Calculated properties

With r2SCAN+rVV10, we obtain for tetragonal YNi2Zn4(101) in I4/mmm, No. 139 (11.7 Å thick film) a near-Fermi-level density of states (DOS, window half-width ≈ 0.2 eV) of 0.577 states/eV per atom.
Calculations on tetragonal Pt4PdAu(101) in P4/mmm, No. 123 (10.8 Å thick film) with r2SCAN yield a near-Fermi-level density of states (DOS, window half-width ≈ 0.2 eV) of 1.321 states/eV per atom.
With SG4, we obtain for tetragonal Y4SiGeS2(100) in I-4m2, No. 119 (5.6 Å thick film) a near-Fermi-level density of states (DOS, window half-width ≈ 0.2 eV) of 0.110 states/eV per atom.
With PBEsol, we obtain for hexagonal Sr3PtGa3Ge2(10-10) in P-62m, No. 189 (18.6 Å thick film) a near-Fermi-level density of states (DOS, window half-width ≈ 0.2 eV) of 0.520 states/eV per atom.
Calculations on trigonal Sr6Pt2Au(11-20) in P-31m, No. 162 (11.1 Å thick film) with HISS (remark: doubtful) yield a near-Fermi-level density of states (DOS, window half-width ≈ 0.2 eV) of 0.457 states/eV per atom.
Calculations on monoclinic In6GaBi2(100) in C2/m, No. 12 (9.2 Å thick film) with LDA yield a near-Fermi-level density of states (DOS, window half-width ≈ 0.2 eV) of 0.524 states/eV per atom.
With LDA, we obtain for CuGePSe in R3m a near-Fermi-level density of states (DOS, window half-width ≈ 0.2 eV) of 0.189 states/eV per atom and an avg. Fermi velocity v_F of 4.114 10⁵ m/s.
Calculations on tetragonal Cr4Rh4Ni5(110) in I4/m, No. 87 (13.0 Å thick film) with r2SCAN+rVV10 yield a near-Fermi-level density of states (DOS, window half-width ≈ 0.2 eV) of 1.016 states/eV per atom, a spin polarization near the Fermi level of 42.42 % and a highest spin moment of any atom of 3.200 μB.